We ran DFT-r2SCAN on Ti2ReBe (space group P4/mmm) and found that its G is 73 GPa and its elastic modulus is 192 GPa.

When Hg2GeSiP4 (space group I-4) is calculated with DFT-r2SCAN, the G is 43 GPa and the elastic modulus is 109 GPa.